Crystal & Space group & Case & experiment & Theory & Remark & Surface formation energy [J m-2] \\
\hline
ceria (CeO2) & Fm-3m & (111) surface, 9.3 Å film & CeO2 (Fm-3m): mean surface energy 1.16 J/m² (surface enthalpy, anhydrous surface, averaged over facets, calorimetry on nanoparticles) & optB88-vdW & doubtful: it includes the strain energy of another functional's geometry & 0.86 \\
Mg2ZnS2Se & Cmc21 & (110) surface, 6.0 Å film & - & PET-MAD-S 1.6 (machine-learned potential) & - & 0.53 \\
MgCdS2 (010) & Cm, no. 8 & 8.1 Å thick film & - & DFT-PBEsol & - & 0.53 \\
IrNi5Zn6 (010) & Cmmm, no. 65 & 6.1 Å thick film & - & DFT (LDA) & doubtful: it includes the strain energy of another functional's geometry & 2.56 \\